First-principles data

[r²SCAN+rVV10] tetragonal BaLa24As23 (I4/mmm, #139), (114)-oriented surface (remark: perhaps lowered by a distortion): surface energy γ = 0.87 J m⁻²
[DFT (r2SCAN)] cubic CaAl3 (Pm-3m, #221), (221)-oriented surface: surface energy γ = 0.68 J m⁻²
[r²SCAN+rVV10] cubic Na3Ba2Th3F18 (Im-3m, #229), (211)-oriented surface: surface energy γ = 0.79 J m⁻²
[r²SCAN+rVV10] rhombohedral AlGeTe (R-3m, #166), (0001)-oriented surface: surface energy γ = 0.12 J m⁻²
[DFT (r2SCAN)] monoclinic CdGa15As15Po (Cm, #8), (110)-oriented surface: surface energy γ = 0.52 J m⁻²
[DFT (r2SCAN)] calcite LuBO3 (R-3c, #167), (10-17)-oriented surface: surface energy γ = 1.20 J m⁻²
[DFT (r2SCAN)] tetragonal Sr3Al10Si2 (I4/mmm, #139), (001)-oriented surface: surface energy γ = 0.65 J m⁻²
[DFT (r2SCAN)] rhombohedral Sr3SnTe4 (R-3m, #166), (0001)-oriented surface: surface energy γ = 0.25 J m⁻²